Ge₂ScGaTe₅ (space group P3m1, #156); SevenNet-l3i5 (machine-learned potential) (remark: doubtful: it includes the strain energy of another functional's geometry); mixing enthalpy with respect to P-3m1 Ge₂Ga₂Te₅ and P-3m1 Ge₂Sc₂Te₅: -12.02 meV/atom